Calculated properties

Task: estimate the rev-vdW-DF2 result for the band of the skeletal bend at N bonded to two C and Hf (mixed with the skeletal bend at Hf bonded to Ge and three N; the 2nd highest in wavenumber of 3 such; one mode per cell) at the reacting site after the step Ge-H* + Hf(NEtMe)4 → Ge-Hf(NEtMe)3* + HNEtMe on Ge(100)-(2×1), with one H on each dimer atom (1.3 nm² cell) (remark: not checked against measurements; the product may have lower forms).
Answer: IR intensity per cell with the field normal to the surface 0.7 km/mol